Calculated properties

DFT (r2SCAN) predicts that an In atom (neighbours O at 2.11, 2.17, 2.20, 2.25 and 2.30 Å; H at 1.92 Å; nearest metal Ga at 3.11 Å; 1.92 Å from the defect) at an O vacancy holding one H (charge +1; as H on metal; the missing O was bonded to 3 In and 1 Ga; nearest metals In at 2.2 Å, Ga at 2.3 Å, In at 2.3 Å, In at 2.7 Å and Ga at 3.6 Å) in InGaZnO4 in the amorphous state (remark: not checked against measurements; a learned potential made the glass; without the cell's charged background, about 0.2 eV higher per unit of positive charge; with the core hole its sign may differ) has an In 1s binding energy shift without final-state effects, relative to the In average in the defect-free film of 0.09 eV and an In 1s binding energy shift in the initial-state approximation, relative to the same atom without the defect of -0.01 eV.